Computed values

When tetragonal BeCd3Te4(100) in I-42m (9.4 Å thick film) is calculated with HSE06, the calculated lowest direct band-gap energy E_dir is 1.393 eV.